Relaxed structures from a DFT study of In on Sn's site next to In on Sn's site in SnO (P4/nmm)

They can include metastable forms, forms that only their symmetry keeps from distorting, and reference structures, such as a clean host or a free molecule. Many lattices were held, and may come from another functional. Learned potentials proposed many of the starting structures, and made any amorphous part.

A supercell with the defect (2 In, 60 O and 58 Sn atoms), relaxed in r2SCAN:
120
Lattice="-3.8079 -7.6159 9.8774 7.6159 3.8079 9.8774 -7.6159 11.4238 0" pbc="T T T"
Sn -2.863 4.754 1.128
Sn -6.683 8.603 1.099
Sn -0.94 -0.945 3.798
Sn -4.758 2.861 3.784
Sn -0.944 2.854 3.797
Sn -4.752 6.695 3.796
Sn -0.946 6.669 3.809
Sn -4.693 10.54 3.873
O -2.861 -0.956 4.947
O -0.956 0.946 4.95
O -4.76 0.95 4.939
O -2.858 2.859 4.942
O -4.759 4.767 4.931
O -0.942 -2.844 4.962
O 0.962 -0.932 4.961
O 2.865 0.983 5.044
O 0.933 2.85 4.974
O -0.95 4.764 4.956
O -6.653 6.686 4.956
O -2.857 6.673 4.953
O -4.74 8.596 4.971
O -0.935 8.552 4.975
O -2.81 10.482 5.03
Sn -2.853 -2.851 6.11
Sn -2.859 0.951 6.098
Sn 0.956 0.956 6.132
Sn 0.955 4.747 6.122
Sn -6.65 4.77 6.104
Sn -2.859 4.765 6.097
Sn -6.647 8.588 6.11
Sn -2.839 8.583 6.131
In -2.766 12.462 6.247
In -1.045 14.193 8.569
Sn -4.756 -0.958 8.717
Sn -0.966 -0.962 8.712
Sn 2.872 2.815 8.718
Sn -8.573 2.852 8.684
Sn -4.76 2.857 8.718
Sn -0.955 2.854 8.712
Sn -8.584 6.644 8.705
Sn -4.763 6.658 8.706
Sn -0.946 6.663 8.712
Sn 2.845 6.666 8.696
Sn -4.751 10.48 8.714
Sn -0.979 10.499 8.713
O -2.876 -4.788 9.844
O -8.548 0.956 9.841
O -10.48 2.826 9.773
O 2.855 4.756 9.834
O 6.618 4.751 9.787
O 4.741 6.679 9.841
O 2.843 8.581 9.846
O 0.953 10.496 9.838
O -4.759 -2.866 9.863
O -0.964 -2.878 9.86
O -6.665 -0.957 9.858
O -2.857 -0.961 9.885
O 0.942 -0.967 9.859
O -4.758 0.949 9.872
O 2.835 0.919 9.889
O -0.958 0.95 9.863
O 0.97 2.841 9.86
O 4.693 2.825 9.906
O -6.66 2.861 9.865
O -2.857 2.858 9.875
O -8.578 4.74 9.855
O -4.755 4.764 9.87
O -0.943 4.751 9.874
O -6.675 6.652 9.855
O -2.844 6.662 9.862
O 0.954 6.668 9.876
O -4.766 8.563 9.858
O -0.951 8.59 9.853
O -2.876 10.454 9.881
O -0.981 12.324 9.904
Sn -2.922 -6.731 10.945
Sn -2.866 -2.89 11.021
Sn 0.942 -2.871 11.011
Sn -2.858 0.946 11.03
Sn 0.94 0.937 11.022
Sn 4.763 0.949 11.041
Sn -6.672 0.953 11.017
Sn 4.775 4.738 10.977
Sn -6.676 4.754 11.018
Sn -2.853 4.759 11.025
Sn 0.97 4.753 11.012
Sn -2.859 8.561 11.018
Sn 0.953 8.595 11.005
Sn -0.933 -4.797 13.716
Sn -0.953 -0.977 13.689
Sn 2.857 -0.946 13.676
Sn -4.773 2.878 13.717
Sn -0.968 2.864 13.683
Sn 2.853 2.857 13.668
Sn -4.761 6.664 13.651
Sn -0.939 6.677 13.669
Sn -0.945 10.487 13.683
O 0.981 -4.709 14.787
O -2.842 -0.965 14.845
O 0.952 -0.976 14.841
O 4.765 -0.948 14.835
O -0.953 0.948 14.818
O 2.844 0.953 14.831
O 0.943 2.864 14.82
O -4.694 4.79 14.789
O -0.97 4.776 14.834
O -2.834 6.695 14.802
O 0.958 6.665 14.829
O -4.738 8.584 14.813
O -0.942 8.582 14.832
O -0.952 -2.881 14.854
O -2.854 2.86 14.86
Sn 0.981 -2.886 15.979
Sn -2.847 0.95 15.996
Sn 0.946 0.952 15.982
Sn -2.875 4.8 15.977
Sn 0.953 4.762 15.982
Sn -2.863 8.556 15.977
Sn 2.838 -0.966 18.562
Sn -0.952 2.868 18.57
